{"compound": "Zr(C2H4)Br3 on Al-terminated D0₂₃-ZrAl3(110)", "method": "rev-vdW-DF2", "remark": "this method missed its lab check", "formation energy ΔE_f with respect to solid zirconium and gaseous HBr, CH4 and H2 [eV]": -4.99}
{"compound": "an NbOI2-type monolayer of TaOBr2", "system": "relaxed from a polar start", "method": "DFT (LDA)", "remark": "not checked against measurements; it has no polar well", "calculated band gap E_g [eV]": 0.85}
{"compound": "the reaction Ru(CH2CHCHCH2)(PhEt)* → Ru(CH2CHCHCH)(PhEt)* + H* on Ru(10-15) precovered with 5.9 O per nm²", "system": "1.69 nm² cell, PhEt: ethylbenzene", "method": "harmonic transition-state theory on rev-vdW-DF2", "remark": "this method missed its lab check on clean surfaces' barriers; the layer rearranges into a higher form than its reference, and a lower one may exist; the search may have missed a lower arrangement of the layer; may be too fast, as any rise to the separated fragments isn't counted", "log10 of the rate constant of the forward reaction in s⁻¹ at 200 °C": 8.5, "log10 of the rate constant of the forward reaction in s⁻¹ at 300 °C": 9.3, "log10 of the rate constant of the forward reaction in s⁻¹ at 400 °C": 9.8, "log10 γ (reaction probability per gas-phase collision with the surface, no blocking by the layer, 300 °C)": 0.0}
{"compound": "the first transition state in the aqueous cleavage of the Si-C bond of Si(OH)3-CF3 (a cluster model of a low-k film, as made or after a plasma) by OH⁻", "system": "3 further explicit waters, etchant at 1 mol/L, associative path; at this point: Si-O forms and H transfer", "method": "B3LYP-D4/C-PCM", "length of the Si–C bond to the leaving group [Å]": 1.957, "absolute value of the imaginary frequency [cm^-1]": 142, "length of the partially formed Si-O bond [Å]": 2.331, "forming bond–leaving group bond angle [°]": 175}
{"compound": "amorphous In-Ga oxide (In:Ga = 2:1)", "system": "In atom (bonded to 6 O; 3.87 Å from the defect) at an O vacancy holding one H (charge +1; as H on metal; the missing O was bonded to 1 In and 2 Ga; nearest metals In at 1.6 Å, Ga at 1.9 Å, Ga at 3.2 Å, In at 3.2 Å and Ga at 3.3 Å)", "method": "DFT-r2SCAN", "remark": "such values missed their lab check, which had only other elements; a learned potential made the glass; includes a lasting rearrangement of the glass", "QCC C_Q for In-115 [MHz]": 360, "electric-field-gradient (EFG) asymmetry η": 0.18}
{"compound": "bare AlN(10-10)", "system": "ordered monolayer of the carboxylic acid C12H25NO2 (R-COOH → RCOO* + H*, R = 11-aminoundecyl, H* on a surface anion)", "method": "optB88-vdW on rev-vdW-DF2 geometries", "remark": "this kind of calculation missed its lab check", "coverage Γ of lowest E per molecule (tested at 2.59, 3.24 and 4.32) [molecules/nm²]": 3.24}
{"compound": "Al3 Ni2", "space_group": "P-3m1, no. 164", "system": "one He atom captured by the Al monovacancy, most stable Al vacancy site, He with 5 Ni and 3 Al neighbors", "method": "DFT-r2SCAN", "Bader charge on He [e]": -0.10, "He Bader volume [Å³]": 6.2}
{"compound": "niobium carbide", "space_group": "Fm-3m, no. 225", "system": "interstitial Na (Na_i) diffusion", "method": "PBEsol on r²SCAN geometries", "remark": "not checked against measurements; the ideal crystal is unstable in this method", "relative energy of the true interstitial configuration, referenced to the most stable configuration with the atom on a host site [eV]": 1.08}
{"compound": "amorphous 2:1:2 indium-gallium-zinc oxide", "system": "In atom (neighbours O at 2.07, 2.10 and 2.14 Å; nearest metal Zn at 3.24 Å; 1.65 Å from the defect) with the most spin in its sphere at an O vacancy with one H 3.3 Å away (charge 0; as H on metal; the missing O was bonded to 1 In, 1 Ga and 1 Zn; the metals nearest to the vacant site are In at 1.7 Å, Zn at 2.1 Å, In at 2.2 Å, Ga at 3.4 Å and In at 3.5 Å)", "method": "HSE06 on r²SCAN geometries", "remark": "not checked against measurements; a learned potential made the glass; this method's Ga and In couplings were 30 to 70% too small in two measured radicals; the isotropic part lacks core polarization; this form is never the stable one in HSE06", "¹¹⁵In isotropic hyperfine coupling constant [MHz]": 4280, "smallest-magnitude principal value of the ¹¹⁵In hyperfine tensor [MHz]": 4176, "¹¹⁵In hyperfine coupling tensor principal component (intermediate in magnitude) [MHz]": 4182, "largest-magnitude principal value of the ¹¹⁵In hyperfine tensor [MHz]": 4483}
{"compound": "rutile tin dioxide", "system": "Sn-site Ca (Ca_Sn), charge +1, spin 3/2, about Cs symmetry, nucleus: Sn with 6 O at 1.99 to 2.15 Å, 2.15 Å from the atom with the most spin", "method": "r²SCAN on HSE06 geometries", "remark": "the ground state is unsure; the isotropic part lacks core polarization", "a_iso(¹¹⁹Sn) [MHz]": 50.2, "axial component b of the tin-119 hyperfine tensor (A∥ = A_iso + 2b) [MHz]": 1.59}
{"compound": "Fe2(CO)6(Se2)(s)", "system": "molecular crystal in the P-1 structure, primitive cell of 2 formula units", "method": "rev-vdW-DF2", "remark": "this method missed its lab check on differences between like compounds; this functional's sublimation energies depend on the pseudopotentials", "electronic sublimation energy (no vibrational corrections) [kJ mol⁻¹]": 91.0, "enthalpy of sublimation at 298 K [kJ mol⁻¹]": 86.4, "negative of the intermolecular contribution to the lattice energy (−U_inter) [kJ mol⁻¹]": 92.6, "negative of the intramolecular strain energy in the crystal [kJ mol⁻¹]": -1.6}
{"compound": "Al3 In1 P4", "space_group": "P-43m, no. 215", "system": "Al-site Zn (Zn_Al), alloy with ordered site occupancies", "method": "r²SCAN with HSE06 band edges", "remark": "this method missed its lab check", "most positive stable charge state [e]": 1, "lowest stable charge state [e]": -1}